Calculated properties

Within ωB97M-V//ωB97X-D3(BJ), the gas-phase dissociation CHF2 → CHF + F (remark: not checked against measurements) is found to have a D_0 of 4.79 eV.
The reaction O-H* + Mo(cht)(CO)3 → O-Mo(CO)3(cht·H)* (Mo(cht)(CO)3 = tricarbonyl(cycloheptatriene)molybdenum) at a full inhibitor layer of bis(dimethylamino)dimethylsilane (bound by SiMe2(NMe2)2 + H* → SiC4H12N* + C2H7N; 2.1 per nm²), less one molecule per cell, on OH-terminated amorphous SiO2 (4.1 OH nm⁻²) (supercell area of 1.45 nm²) was studied in rev-vdW-DF2//r2SCAN+rVV10 (remark: not checked against measurements; one patch of a glass that a learned potential made; the reference layer relaxed to a lower form; the slab has a lower form), where its ΔE_rxn (separated reactants → adsorbed products) equals -0.01 eV.
Within r2SCAN meta-GGA, an O atom (bonded to 2 In and 1 Ga; 3.54 Å from the defect) at interstitial H (charge -1; as H on metal; nearest metals Ga at 1.8 Å, In at 1.9 Å, In at 2.7 Å, Ga at 2.9 Å and Ga at 3.4 Å) in amorphous In-Ga-O with In:Ga = 1:2 (remark: not checked against measurements; a learned potential made the glass; usually not the lowest form at this charge; without the cell's charged background, about 0.2 eV higher per unit of positive charge; with the core hole its sign may differ) is found to have an O 1s XPS binding energy shift (initial-state approximation) referenced to the mean of all O sites in the defect-free film of -0.41 eV and an initial-state contribution to the O 1s binding energy shift, referenced to the same atom with no defect present of -0.09 eV.
AlMe3 adsorbed on a free monolayer of MoS2 (0.72 intact molecules per nm²) was studied in ωB97M-V//r2SCAN+rVV10 (remark: not checked against measurements), where its adsorption energy with respect to half a free trimethylaluminium dimer equals -0.13 eV.
Within RPBE ΔSCF on r2SCAN+rVV10 geometries, a C atom (bonded to O and Mo, and to Ti of the surface) of intact adsorbed Mo(CO)6 on clean TiN(100) surface (areal coverage of 0.86 per square nanometer) (remark: its lab check passed, but had no case like this) is found to have a C 1s core-level binding energy relative to E_F (calibrated against one experimental peak) of 284.55 eV.
The band of the C-H stretch of CH2 bonded to C and three Ru (the higher in wavenumber of 2 such; one mode per cell) at the reacting site before the step Et* + H* → C2H6 (earlier: C2H6 dissociates at a bond to H) on bare Ru(0001) surface (simulation cell of 1.0 nm²) was studied in GGA-PBEsol (remark: such values missed their lab check in r2SCAN+rVV10), where its harmonic vibrational frequency equals 2151 cm^-1.
gaseous Mg(OEt)2⁺ (doublet, cation of: diethoxomagnesium) was studied in ωB97X-D3(BJ), where its Hirshfeld partial charge on magnesium equals 0.94 e, its least positive Hirshfeld charge on one ethoxo ligand equals -0.31 e, its most positive Hirshfeld charge on one ethoxo ligand equals 0.37 e, its spin population (Hirshfeld) of the magnesium atom equals 0.02, its lowest Hirshfeld spin population on one ethoxo ligand equals 0.00 and its highest Hirshfeld spin population on one ethoxo ligand equals 0.97.
Within B3LYP-D4/C-PCM with 12 explicit outer waters, [WO2(HPO4)(OH)(H2O)2]⁻(aq) (octahedral, singlet, ligand bound by 1 phosphoryl O, protonated at phosphoryl O; ligand, in any protonation state: phosphate) is found to have a mean length of the W–O bonds to the ligand's phosphoryl donors of 1.980 Å, a mean W=O distance of 1.750 Å, a mean W–OH bond distance of 1.901 Å, a mean W–O(water) bond distance of 2.269 Å, a number of hydrogen bonds donated to outer-sphere water molecules of 4 and a number of H-bonds accepted by the solute from the outer waters of 8.